Simulation summary

InGaZnO4 (amorphous, low density, 4.75 g/cm³), Zn atom (bonded to 4 O; 2.64 Å from the defect) at interstitial H (charge -1; as a hydroxyl; nearest metals Zn at 2.5 Å, In at 2.6 Å, Zn at 2.6 Å, In at 3.0 Å and Zn at 3.0 Å); HSE06 on r²SCAN geometries (remark: such values missed their lab check; a learned potential made the glass; it may ionize in a larger cell; metals trap two of the electrons, and in HSE06 such forms are almost never as stable as charge +1); quadrupole coupling C_Q of ⁶⁷Zn 26.2 MHz